First-principles data

Compound  Space group  Case  Functional  Metastable acceptor ionization energy (0/-) [eV]  Metastable (-/2-) double acceptor level above the valence band [eV]
bixbyite In2O3  #206  titanium–vacancy complex (Ti_In–V_In)  r²SCAN  0.97  0.91